First-principles data

InBiSe3 [Pnma, no. 62], (001) surface plane, film thickness 13.5 Å / PBEsol / ionization potential (IP) 5.47 eV
ordered In0.25Al0.75P0.75Sb0.25 [R3m, no. 160], (11-20) surface plane, film thickness 4.1 Å / PBEsol / ionization potential (IP) 5.65 eV
Al2Ga2NP3 [Cm, no. 8], (010) surface plane, film thickness 3.7 Å / HSE06 / ionization potential (IP) 6.41 eV
NdRbS2 [R-3m, no. 166], (11-20) surface plane, film thickness 4.1 Å / HSE06 / ionization potential (IP) 5.35 eV
InSbO3 [R3m, no. 160], (11-20) surface plane, film thickness 5.9 Å / PBEsol (remark: doubtful: the cells may differ in a second way, such as a distortion that only some of them made, so their differences needn't come from the stated change) / ionization potential (IP) 6.60 eV
Al2GeSe [I-42d, no. 122], (110) surface plane, film thickness 10.1 Å / LDA / ionization potential (IP) 5.18 eV
GaCsH4 [Pnma, no. 62], (100) surface plane, film thickness 14.8 Å / vdW-DF-cx / ionization potential (IP) 5.88 eV
HfCdF6 [Fm-3m, no. 225], (001) surface plane, film thickness 12.6 Å / r²SCAN+D3(BJ)-ATM / ionization potential (IP) 9.97 eV